Boltzmann equation in r2SCAN gives AlCrP2O2N4 (P-1) (temperature: 300, grain: 20) (remark: without scattering by spins) a lattice thermal conductivity (κxx + κyy + κzz)/3 at 300 K (r2SCAN, BTE) of 57.55 W/(m K), a lowest directional κL at 300 K (r2SCAN, phonon BTE) of 43.65 W/(m K), a ratio of largest to smallest principal lattice thermal conductivity at 300 K from the phonon Boltzmann equation at the r²SCAN level of 1.62 and a mean phonon thermal conductivity κph at 300 K and 20 nm grain size calculated with the r2SCAN functional of 11.5 W/(m K). r2SCAN meta-GGA gives ThGe (Fm-3m) a shear modulus G of 48 GPa and a Young's modulus E of 123 GPa.